Calculated properties

HSE06 on r²SCAN geometries predicts that H-doped β-Ga2O3 (C2/m, 1.67% of O sites substituted, 9.5×10²⁰ cm⁻³) (r2SCAN cell dimensions of the dopant-free crystal, periodic neutral dopants, site 3-fold coordinated by Ga (1 of these tetrahedral), local point group m, spin-orbit effects excluded) (remark: this method missed its lab check; another form is close in energy, and other methods may prefer it) has an optical effective mass along a of the undoped host in the rigid-band approximation at the same electron concentration of 0.424 m₀, a b-axis optical effective mass of the pure host with the Fermi level rigidly shifted to give the same electron density of 0.410 m₀ and an optical mass m*_opt normal to the ab plane (undoped host, rigid bands, same electron concentration) of 0.405 m₀.